Task: estimate the DFT (r2SCAN) result for the Cu_Ru-C_i pair in ruthenium aluminide (Pm-3m, #221) (CsCl-type structure, 108-site supercell, separation 3.73 Å, 1 shared host neighbour, C with 2 Al and 4 Ru neighbours).
Answer: shortest C-Al interatomic distance 1.92 Å